Simulation summary

Compound  Case  Functional  Remark  Reaction enthalpy at 298 K [eV]
reaction RhH(PF3)4(g) + 4 O3(g) → Rh(s) + 4 POF3(g) + 1/2 H2(g) + 4 O2(g)  -  ωB97M-V with measured sublimation enthalpies  this method missed its lab check  -17.64
reaction 2 Ni(EtCp)2(g) + 1/2 Si2Cl6(g) + 7/2 H2(g) → Ni2Si(s) + 4 EtCpH(g) + 3 HCl(g)  EtCpH: 1-ethylcyclopentadiene  ωB97M-V with measured sublimation enthalpies and rev-vdW-DF2's formation energy of the solid  this method missed its lab check  -1.01
deposition of solid Mo from gaseous Mo(PF3)6 and H2 by Mo(PF3)6 + 6 H2 → Mo + 4 PF3 + 2 PH3 + 6 HF, with all other species gaseous  -  ωB97M-V with measured sublimation enthalpies  this method missed its lab check  5.22
deposition of solid Ru from gaseous Ru(PF3)5 and CH3CH(CH3)OH by Ru(PF3)5 + 15 CH3CH(CH3)OH → Ru + 15 CH3C(CH3)O + 5 PH3 + 15 HF, with all other species gaseous  -  ωB97M(2) with measured sublimation enthalpies  the same calculation in ωB97M-V missed its lab check  19.05
reaction Ir(cod)Cp(g) + 13/2 N2H4(g) → Ir(s) + 13 HCN(g) + 15 H2(g)  cod: 1,5-cyclooctadiene  ωB97M(2) with measured sublimation enthalpies  the same calculation in ωB97M-V missed its lab check  10.42
reaction 2 RuCp2(g) + 3 SiH4(g) → Ru2Si3(s) + 2 CpH(g) + 5 C2H4(g)  -  ωB97M-V with measured sublimation enthalpies and rev-vdW-DF2's formation energy of the solid  this method missed its lab check  -3.36
reaction MoI4(g) + 3/2 Si2H6(g) → MoSi2(s) + SiI4(g) + 9/2 H2(g)  -  CCSD(T) with measured sublimation enthalpies and rev-vdW-DF2's formation energy of the solid  -  -4.72
reaction TiCl4(g) + 4 SiH2I2(g) → TiSi2(s) + 2 SiI2(g) + 4 HCl(g) + 4 HI(g), per TiCl4 consumed  -  ωB97M(2) with measured sublimation enthalpies and rev-vdW-DF2's formation energy of the solid  the same calculation in ωB97M-V missed its lab check  7.56